Computed values

Crystal & Symmetry & Functional & Result \\
\hline
Ni2MnIn & Fm-3m & r²SCAN & computed band gap 0.00 eV \\
rhombohedral Cs4OsO6 & R-3c & r²SCAN with spin–orbit coupling & energy separation of the spin-split valence bands 0.00 meV; VB spin-splitting coefficient α 0.00 eV Å; spin splitting ΔCB 0.00 meV; CB spin-splitting coefficient α 0.00 eV Å \\